DFT results

r2SCAN gives Ag1 In2 Ni1 Pd2 in P3m1 (-2% biaxial strain in the (11-20) plane) an average volume per atom of 15.9 Å3/atom.